Computed values

Compound  System  Theory  Remark  Result
amorphous In-Ga-Zn oxide (In:Ga:Zn = 2:1:1)  O atom (bonded to 1 In and 2 Ga at 1.85 to 2.15 Å), defect-free, quenched sample 5  r2SCAN with semicore states  such values missed their lab check; a learned potential made the glass  C_Q (e²qQ/h) of ¹⁷O 6.11 MHz
polar orthorhombic Hf0.5Zr0.5O2 with Ce substituting for 6.25% of the cations  on a (111) polar-phase template at +3% epitaxial strain, in its own energetically favored orientation, one Hf15Zr15Ce2O64 quasirandom configuration  r2SCAN+rVV10  -  Ce effective coordination number 6.6; mean bond distance of Ce to its bonded neighbours 2.277 Å; Hf effective coordination number 6.5; mean bond distance of Hf to its bonded neighbours 2.145 Å; Zr effective coordination number 6.4; mean bond distance of Zr to its bonded neighbours 2.153 Å
substitutional N on the O site plus added H near the a-SiO2/a-InGaZnO4 heterointerface (interface model 2)  a-InGaZnO4 side of interface 1, d = 1.5 Å  HSE06  one site in one model; an unsure charge correction; the passivant doesn't stay bonded at the defect; a nearby site is lower; a lower state of another sort isn't counted; includes a wider rearrangement of the stack; its depth differs with its charge; not checked against measurements  energy to release H to an interstitial site 5.0 Å into amorphous InGaZnO4, Fermi level at the VBM of amorphous InGaZnO4 1.20 eV
amorphous SiO2 with 4.1 OH per nm²  C atom (in C4H11O2Si; bonded to 3 H and O) of the adsorbed product of the step O-Si(nPr)(OMe)2* + H2O → O-Si(nPr)(OH)(OMe)* + MeOH (earlier: Si(nPr)(OMe)3 binds at O-H and loses OMe as MeOH), coverage 0.69 per nm²  r2SCAN+rVV10  one small patch, and a learned potential made the glass; the surface is metastable, as it has a lower form; the product may have lower forms  bond length d(C-H) 1.09 Å; bond length d(C-O) 1.42 Å; height along the surface normal, measured from the adsorbate-free slab's topmost heavy atom 2.5 Å